First-principles data

| crystal | space group | system | method | remark | result |
|---|---|---|---|---|---|
| GaSe | P63/mmc | (11-20) surface, 3.8 Å film | AM05 | - | D(E) averaged from about 0.4 eV below to about 0.4 eV above EF 0.424 states/eV per atom |
| orthorhombic intermetallic TiNbAl6 | Cmmm | neutral point defect V_Al (site 2 of 3), supercell of 48 atoms | r2SCAN meta-GGA | - | D(E) averaged from about 0.4 eV below to about 0.4 eV above EF 0.385 states/eV per atom |
| monoclinic ZrTa3C4 (zirconium tantalum carbide) | P2_1/m | - | DFT (PBE) | - | D(E) averaged from about 0.4 eV below to about 0.4 eV above EF 0.297 states/eV per atom; Voigt–Reuss–Hill shear modulus 202.2 GPa; E_VRH 494.4 GPa |
| AlNZr2 MAX phase | - | neutral point defect Al_N, supercell of 32 atoms | DFT (PBEsol) | - | D(E) averaged from about 0.4 eV below to about 0.4 eV above EF 0.402 states/eV per atom |
| rhombohedral InSbTe3 | R3m | - | optB88-vdW | doubtful | D(E) averaged from about 0.4 eV below to about 0.4 eV above EF 0.248 states/eV per atom |
| Fe6PtAu | P4/mmm | neutral Fe vacancy (next to 8 Fe and 4 Pt), 32-atom cell | r²SCAN+rVV10 | - | D(E) averaged from about 0.4 eV below to about 0.4 eV above EF 0.781 states/eV per atom; electron spin polarization in an energy window around EF -67.90 %; total spin moment ms of the cell 68.48 μB; highest spin moment of any atom 3.040 μB |
| hexagonal molybdenum mononitride (MoN) | P6_3/mmc | point defect S_N, site fraction 1/16 | DFT (PBEsol) | - | D(E) averaged from about 0.4 eV below to about 0.4 eV above EF 0.447 states/eV per atom |
| trigonal C4Si3V | P3m1 | point defect B_C (site 4 of 4), site fraction 1/16 | DFT (PBE) | - | D(E) averaged from about 0.4 eV below to about 0.4 eV above EF 0.277 states/eV per atom; electron spin polarization in an energy window around EF 17.68 %; total spin moment ms of the cell 2.324 μB; highest spin moment of any atom 0.461 μB |
| monoclinic ordered Sn0.5Ge0.5Si4C | Cm | - | DFT (PBE) | - | D(E) averaged from about 0.4 eV below to about 0.4 eV above EF 0.185 states/eV per atom; highest Gamma-point phonon wavenumber of the calculated cell 664.0 cm⁻¹ |
| honeycomb sodium iridate | - | Bi substituting for Ir, doped with 25% bismuth | DFT (PBE) | - | D(E) averaged from about 0.4 eV below to about 0.4 eV above EF 0.384 states/eV per atom; electron spin polarization in an energy window around EF -27.60 %; total spin moment ms of the cell 1.953 μB; highest spin moment of any atom 0.634 μB |
| hexagonal C2SiTa | P6_3mc | point defect Ga_Si, site fraction 1/8 | DFT (PBE) | - | D(E) averaged from about 0.4 eV below to about 0.4 eV above EF 0.320 states/eV per atom |
| (11-20) 9R metallic lithium surface | - | 4.6 Å thick | r2SCAN meta-GGA | - | D(E) averaged from about 0.4 eV below to about 0.4 eV above EF 0.489 states/eV per atom |
| trigonal ordered Sn0.125Ge0.625Si0.25 | P3m1 | neutral point defect V_Ge (next to 4 Si), supercell of 32 atoms | r2SCAN meta-GGA | - | D(E) averaged from about 0.4 eV below to about 0.4 eV above EF 0.171 states/eV per atom |
| orthorhombic intermetallic WRe | Cmmm | point defect Mn_W, 25% Mn substitution | WC | - | D(E) averaged from about 0.4 eV below to about 0.4 eV above EF 0.848 states/eV per atom; electron spin polarization in an energy window around EF 8.96 %; total spin moment ms of the cell 2.505 μB; highest spin moment of any atom 2.386 μB |
| ordered GeSTe0.75Se0.25 | - | nanosheet | DFT-LDA | - | D(E) averaged from about 0.4 eV below to about 0.4 eV above EF 0.461 states/eV per atom; mean in-plane stiffness (2D Young's modulus) 24.93 N/m |
| orthorhombic Ta2F (tantalum fluoride) | Fmmm | - | DFT (PBEsol) | - | D(E) averaged from about 0.4 eV below to about 0.4 eV above EF 0.659 states/eV per atom |
| monoclinic NbWMo2S8 (niobium tungsten molybdenum sulfide) | Pm | - | PBE+D3(BJ) | doubtful | D(E) averaged from about 0.4 eV below to about 0.4 eV above EF 0.235 states/eV per atom |
| orthorhombic CN2NbTa2 | Amm2 | - | r2SCAN meta-GGA | - | D(E) averaged from about 0.4 eV below to about 0.4 eV above EF 0.222 states/eV per atom |
| orthorhombic intermetallic IrCoCu2Al4 | Cmm2 | point defect Fe_Co, site fraction 1/4 | r2SCAN meta-GGA | - | D(E) averaged from about 0.4 eV below to about 0.4 eV above EF 0.114 states/eV per atom |
| monoclinic Ni3PtSi4 (nickel platinum silicide) | Pm | - | r2SCAN meta-GGA | - | D(E) averaged from about 0.4 eV below to about 0.4 eV above EF 0.275 states/eV per atom |
| monoclinic ordered PtS0.5Se1.5 | Pm | neutral point defect V_S, supercell of 24 atoms | vdW-DF-C09 | doubtful: the average over energy may be far from the value at the Fermi level itself, and can even change the other way | D(E) averaged from about 0.4 eV below to about 0.4 eV above EF 0.299 states/eV per atom |
| orthorhombic V2B3 (vanadium boride) | Cmcm | - | TPSS | - | D(E) averaged from about 0.4 eV below to about 0.4 eV above EF 0.388 states/eV per atom |
| C15 Bi2K | - | - | revPBE | doubtful: the k-mesh, or the interpolation on it, may be too coarse | D(E) averaged from about 0.4 eV below to about 0.4 eV above EF 0.314 states/eV per atom |
| HfWO4 | Pc | Cl substituting for O (site 4 of 4), 1 in 16 | r²SCAN+D3(BJ) | - | D(E) averaged from about 0.4 eV below to about 0.4 eV above EF 0.310 states/eV per atom |
| cubic CGeSn14 | F-43m | - | DFT-LDA | - | D(E) averaged from about 0.4 eV below to about 0.4 eV above EF 0.243 states/eV per atom; Voigt–Reuss–Hill shear modulus 20.38 GPa; E_VRH 53.87 GPa; energy relative to the composition-weighted average of Sn7Ge and Sn7C in their P-43m forms 12.50 meV per atom |
| CoNi3Si8 | Pm-3m | neutral Ni interstitial, 24-atom cell | r2SCAN meta-GGA | - | D(E) averaged from about 0.4 eV below to about 0.4 eV above EF 0.192 states/eV per atom |
| CSi3 | Pm | neutral Si vacancy (site 2 of 9), 24-atom cell | DFT (PBEsol) | - | D(E) averaged from about 0.4 eV below to about 0.4 eV above EF 0.191 states/eV per atom |
| wolfram (W) | - | point defect Cu_W, site fraction 1/32 | RPBE | - | D(E) averaged from about 0.4 eV below to about 0.4 eV above EF 0.467 states/eV per atom |
| orthorhombic CMoN2Ta2 | Amm2 | - | revTPSS | - | D(E) averaged from about 0.4 eV below to about 0.4 eV above EF 0.188 states/eV per atom |
| tetragonal BaCu2As2 (barium copper arsenide) | I4/mmm | - | DFT (PBEsol) | - | D(E) averaged from about 0.4 eV below to about 0.4 eV above EF 0.438 states/eV per atom |
| Pt3S2Se4 | C2/m | neutral Pt vacancy (next to 1 S and 5 Se), 27-atom cell | DFT-LDA | doubtful: the cell, or its vacuum, may be too small for this result | D(E) averaged from about 0.4 eV below to about 0.4 eV above EF 0.227 states/eV per atom |
| monoclinic ordered MgIn2Sb0.5As0.5 | Cc | - | DFT (PBE) | doubtful | D(E) averaged from about 0.4 eV below to about 0.4 eV above EF 0.307 states/eV per atom |